compound & space group & experiment & theory & result \\
\hline
alpha-sodium vanadium trioxide & C2/c & density 2.91 g/cm³ (α, monoclinic, single crystal, directly measured) & r2SCAN & density 2.92 g/cm³; energy above competing phases -45 meV/atom; cohesive energy 5.36 eV/atom \\
strontium niobium oxynitride & I4cm & - & r2SCAN & density 5.60 g/cm³; energy above competing phases 17 meV/atom; cohesive energy 6.26 eV/atom \\
ordered NaTa0.5Nb0.5O3 & R3 & - & r2SCAN+rVV10 & density 5.87 g/cm³; energy above competing phases 4 meV/atom; cohesive energy 6.30 eV/atom \\
Cd2Pt3O8 & P63mc & - & r2SCAN & density 9.32 g/cm³; energy above competing phases 64 meV/atom; cohesive energy 4.05 eV/atom \\
Ni3Ti-type TiPd3 & - & - & r2SCAN & density 10.33 g/cm³; energy above competing phases -83 meV/atom; cohesive energy 4.90 eV/atom; states at Fermi level 0.31 per eV per atom \\
LaVFeB6 & Imm2 & - & r2SCAN & density 5.90 g/cm³; cohesive energy 6.15 eV/atom; states at Fermi level 0.29 per eV per atom \\
Cs2Ge2Se5 & C2/c & Cs2Ge2Se5 (monoclinic): density 4.26 g/cm³ (calculated from X-ray cell) & r2SCAN+rVV10 & density 4.28 g/cm³; energy above competing phases -25 meV/atom; cohesive energy 3.42 eV/atom \\
MgSbAsO6 & P312 & - & PBE & density 5.17 g/cm³; energy above competing phases 45 meV/atom; cohesive energy 4.47 eV/atom \\
BiBTeO5 & P1 & - & r2SCAN+rVV10 & density 6.29 g/cm³; energy above competing phases 97 meV/atom; cohesive energy 4.82 eV/atom \\
rock-salt strontium monosulfide & Fm-3m & density 3.643 g/cm³ & r2SCAN & density 3.60 g/cm³; energy above competing phases -390 meV/atom \\
TaRu2Al2 & I4/mmm & - & PBEsol & density 10.15 g/cm³; states at Fermi level 0.49 per eV per atom \\
Cs2NiSb2 & Cmcm & - & r2SCAN+rVV10 & density 5.17 g/cm³; energy above competing phases 29 meV/atom; cohesive energy 2.88 eV/atom \\
La3Ni4Ge2 & P-62m & - & r2SCAN & density 7.17 g/cm³; cohesive energy 4.79 eV/atom; states at Fermi level 0.75 per eV per atom \\
ordered K0.5Li0.5BeF3 & P1 & - & r2SCAN+rVV10 & density 2.43 g/cm³; energy above competing phases 19 meV/atom; cohesive energy 4.96 eV/atom \\
SrRhSi3 & I4mm & - & r2SCAN & density 5.04 g/cm³; energy above competing phases -1 meV/atom; cohesive energy 4.87 eV/atom; states at Fermi level 0.34 per eV per atom \\
LiMgRhAs & F-43m & - & PBEsol & density 6.10 g/cm³; states at Fermi level 0.46 per eV per atom \\